{"formula": "single Y interstitial in H-free a-SiOC containing 9% C", "case": "q = +3 e, Fermi level in mid-gap, arithmetic mean over the global-minimum sites of the cells", "xc": "r2SCAN+rVV10 on r2SCAN geometries", "remark": "not checked against measurements; the glass is a bond-switching model", "solution energy (against bulk Y) [eV]": -0.33, "solution energy (against a free Y atom) [eV]": -4.66}
{"formula": "RuAl", "sg": "Pm-3m", "case": "substitutional Os impurity at the Ru site, rich limits from the elemental reference phases or the onset of spontaneous vacancy formation, neglecting secondary compound phases", "xc": "optB86b-vdW on r2SCAN geometries", "remark": "not checked against measurements", "solution energy (Ru-rich, Os from bulk Os) [eV]": 0.53, "solution energy (Al-rich, Os from bulk Os) [eV]": -0.73}
{"formula": "Ti3SiC2", "sg": "P63/mmc", "case": "substitutional Mo impurity at the Ti site, lowest-energy inequivalent site", "xc": "RPBE on r2SCAN geometries", "remark": "not checked against measurements", "solution energy (against bulk Mo and bulk Ti) [eV]": 1.04}
{"formula": "HfN", "sg": "Fm-3m", "case": "substitutional Ge impurity at the Hf site, rich limits from the elemental reference phases or the onset of spontaneous vacancy formation, neglecting secondary compound phases", "xc": "PBEsol on r2SCAN geometries", "remark": "not checked against measurements", "solution energy (Hf-rich, Ge from bulk Ge) [eV]": 4.85, "solution energy (N-rich, Ge from bulk Ge) [eV]": 2.95}
{"formula": "ZrSi2", "sg": "Cmcm", "case": "B bound to the Zr vacancy, B surrounded by 3 Si and 1 Zr, Si shifted off lattice sites, counting vacancy formation, α-rhombohedral B as source, removed Zr relative to pure Zr", "xc": "r2SCAN meta-GGA", "remark": "not checked against measurements", "solution energy (without zero-point energy) [eV]": 4.65}
{"formula": "PtAl2", "sg": "Fm-3m", "case": "Mn on Pt's site, rich limits set by the pure elements or spontaneous vacancies, ignoring other compounds", "xc": "PBEsol on r2SCAN geometries", "remark": "not checked against measurements", "solution energy (Pt-rich, Mn from bulk Mn) [eV]": 3.37, "solution energy (Al-rich, Mn from bulk Mn) [eV]": 0.78}
{"formula": "excess W atom in non-crystalline GeSe", "case": "charge state 0, averaged over the lowest-energy site in each cell", "xc": "r2SCAN meta-GGA", "remark": "not checked against measurements; a learned potential made the glass", "solution energy (against bulk W) [eV]": 1.07, "solution energy (against a free W atom) [eV]": -6.85}
{"formula": "TiSi", "sg": "Pnma", "case": "Ru on Ti's site, rich limits set by the pure elements or spontaneous vacancies, ignoring other compounds", "xc": "optB86b-vdW on r2SCAN geometries", "remark": "not checked against measurements", "solution energy (Ti-rich, Ru from bulk Ru) [eV]": 1.55, "solution energy (Si-rich, Ru from bulk Ru) [eV]": 0.00}
{"formula": "Ni3Si", "sg": "Pm-3m", "case": "P at an interstitial site, ground-state configuration, P adjacent to 6 Ni and 2 Si, for PH3 reacting to give dissolved P and free H2", "xc": "r2SCAN meta-GGA", "remark": "not checked against measurements; the small cell strains the interstitial, raising its energy", "solution energy (without zero-point energy) [eV]": 2.96, "solution energy (with zero-point energy) [eV]": 2.80}
{"formula": "Ta2AlC", "sg": "P63/mmc", "case": "substitutional Sb impurity at the Al site", "xc": "r2SCAN meta-GGA", "remark": "not checked against measurements", "solution energy (against bulk Sb and bulk Al) [eV]": 1.10}
{"formula": "W2C", "sg": "P-31m", "case": "interstitial Re", "xc": "optB86b-vdW on r2SCAN geometries", "remark": "not checked against measurements", "solution energy (against bulk Re) [eV]": 5.99}
{"formula": "interstitial Y atom in porous organosilicate glass (SiCOH) with two methyls per three Si atoms", "case": "q = +2 e, Fermi level in mid-gap, arithmetic mean over the global-minimum sites of the cells", "xc": "PBEsol on r2SCAN geometries", "remark": "not checked against measurements; the glass is a bond-switching model", "solution energy (against bulk Y) [eV]": 1.11, "solution energy (against a free Y atom) [eV]": -3.50}
{"formula": "excess Co atom in non-crystalline Al3O3N", "case": "q = -1 e, Fermi level in mid-gap, arithmetic mean over the global-minimum sites of the cells", "xc": "DD-PBE0 on r2SCAN geometries", "remark": "not checked against measurements; a learned potential made the glass", "solution energy (against a free Co atom) [eV]": 1.12}
{"formula": "Al3Sc", "sg": "Pm-3m", "case": "substitutional Re impurity at the Al site, rich limits from the elemental reference phases or the onset of spontaneous vacancy formation, neglecting secondary compound phases", "xc": "r2SCAN meta-GGA", "remark": "not checked against measurements", "solution energy (Al-rich, Re from bulk Re) [eV]": 0.46, "solution energy (Sc-rich, Re from bulk Re) [eV]": -0.19}
{"formula": "Ni2Al3", "sg": "P-3m1", "case": "Cr on Al's site, the lowest of the inequivalent sites, rich limits set by the pure elements or spontaneous vacancies, ignoring other compounds", "xc": "optB86b-vdW on r2SCAN geometries", "remark": "not checked against measurements", "solution energy (Ni-rich, Cr from bulk Cr) [eV]": 1.10, "solution energy (Al-rich, Cr from bulk Cr) [eV]": 2.13}
{"formula": "vitreous CaMgSi2O6", "case": "one N2 molecule, lowest-energy solute site in one amorphous cell, centred 2.09 Å from the nearest atom of the solute-free host, minimum solute–host separation r(N–O) = 2.60 Å", "xc": "PBE0-D3(BJ) on r2SCAN+rVV10 geometries", "remark": "not checked against measurements; a learned potential made the glass; bonds of the glass change", "solution energy (from the free gas, negative if bound) [eV]": 0.63}
{"formula": "Ta4N5", "sg": "I4/m", "case": "interstitial Ca", "xc": "optB86b-vdW on r2SCAN geometries", "remark": "not checked against measurements", "solution energy (against bulk Ca) [eV]": -0.09}
{"formula": "IrAl", "sg": "Pm-3m", "case": "I trapped at a vacancy of Al, I next to 8 Ir and 6 Al, including the vacancy's formation, I taken from I2 gas, removed Al referred to the pure element", "xc": "PBEsol on rescaled r2SCAN geometries", "remark": "not checked against measurements; the real crystal is probably full of vacancies, unlike this ideal one", "solution energy (without zero-point energy) [eV]": 7.24, "solution energy (with zero-point energy from r2SCAN) [eV]": 7.26}
{"formula": "RuSi", "sg": "Pm-3m", "case": "Fe on Ru's site, rich limits set by the pure elements or spontaneous vacancies, ignoring other compounds", "xc": "RPBE on r2SCAN geometries", "remark": "not checked against measurements", "solution energy (Ru-rich, Fe from bulk Fe) [eV]": -0.04, "solution energy (Si-rich, Fe from bulk Fe) [eV]": -0.51}
{"formula": "excess Sb atom in non-crystalline Ta50C25N25", "case": "geometry-optimized from the largest cavities, site average", "xc": "r2SCAN meta-GGA", "remark": "not checked against measurements; a learned potential made the glass", "solution energy (against bulk Sb) [eV]": 2.23}
{"formula": "Ti2AlC", "sg": "P63/mmc", "case": "substitutional Re impurity at the Al site", "xc": "PBEsol on r2SCAN geometries", "remark": "not checked against measurements", "solution energy (against bulk Re and bulk Al) [eV]": 2.10}
{"formula": "Al_i in a-SiN:H ([H] = 20 at.%)", "case": "charge state 0, averaged over the lowest-energy site in each cell", "xc": "r2SCAN+rVV10 on r2SCAN geometries", "remark": "not checked against measurements; the glass is a bond-switching model; an electronic state is unsure; the guest binds to a flaw of the glass in some cells", "solution energy (against bulk Al) [eV]": -0.08}
{"formula": "Pd2Si", "sg": "P-62m", "case": "Cr at an interstitial site", "xc": "r2SCAN meta-GGA", "remark": "not checked against measurements", "solution energy (against bulk Cr) [eV]": 1.08}
{"formula": "Mo3Si", "sg": "Pm-3n", "case": "interstitial Br, most stable site, Br next to 1 Si and 3 Mo, host Si displaced off the lattice sites, Br taken from HBr with release of H2", "xc": "RPBE on rescaled r2SCAN geometries", "remark": "not checked against measurements; the small cell strains the interstitial, raising its energy", "solution energy (without zero-point energy) [eV]": 10.25, "solution energy (with zero-point energy from r2SCAN) [eV]": 10.27}
{"formula": "Re", "sg": "P63/mmc", "case": "substitutional Cr", "xc": "r2SCAN meta-GGA", "remark": "not checked against measurements", "solution energy (against bulk Cr) [eV]": 0.82}
{"formula": "TiN", "sg": "Fm-3m", "case": "substitutional Nb impurity at the Ti site, rich limits from the elemental reference phases or the onset of spontaneous vacancy formation, neglecting secondary compound phases", "xc": "optB86b-vdW on r2SCAN geometries", "remark": "not checked against measurements", "solution energy (Ti-rich, Nb from bulk Nb) [eV]": 0.61, "solution energy (N-rich, Nb from bulk Nb) [eV]": -1.91}
{"formula": "an extra Ir atom in densified amorphous SiO2", "case": "charge +2, Fermi level at mid-gap, mean over cells' lowest sites", "xc": "HSE06 on r2SCAN geometries", "remark": "not checked against measurements; the glass is a bond-switching model", "solution energy (against a free Ir atom) [eV]": -0.03}
{"formula": "an extra Rh atom in amorphous SiO2 of ordinary density, built by bond switching", "case": "charge +2, Fermi level at mid-gap, mean over cells' lowest sites", "xc": "HSE06 on r2SCAN geometries", "remark": "not checked against measurements; the glass is a bond-switching model", "solution energy (against a free Rh atom) [eV]": 0.57}
{"formula": "Ni", "sg": "Fm-3m", "case": "interstitial Br, ferromagnetic, most stable site, Br taken from HBr with release of H2", "xc": "PBEsol on rescaled RPBE geometries", "remark": "not checked against measurements; the small cell strains the interstitial, raising its energy", "solution energy (without zero-point energy) [eV]": 6.63, "solution energy (with zero-point energy from RPBE) [eV]": 6.65}
{"formula": "TiAl3", "sg": "I4/mmm", "case": "substitutional Cd impurity at the Ti site, rich limits from the elemental reference phases or the onset of spontaneous vacancy formation, neglecting secondary compound phases", "xc": "PBEsol on r2SCAN geometries", "remark": "not checked against measurements", "solution energy (Ti-rich, Cd from bulk Cd) [eV]": 2.65, "solution energy (Al-rich, Cd from bulk Cd) [eV]": 1.03}
{"formula": "TaN", "sg": "P-62m", "case": "Al at an interstitial site", "xc": "RPBE on r2SCAN geometries", "remark": "not checked against measurements; may not be converged with the cell's size", "solution energy (against bulk Al) [eV]": 7.76}
{"formula": "CoSi2", "sg": "Fm-3m", "case": "substitutional Cd impurity at the Co site, rich limits from the elemental reference phases or the onset of spontaneous vacancy formation, neglecting secondary compound phases", "xc": "r2SCAN meta-GGA", "remark": "not checked against measurements", "solution energy (Co-rich, Cd from bulk Cd) [eV]": 3.84, "solution energy (Si-rich, Cd from bulk Cd) [eV]": 2.61}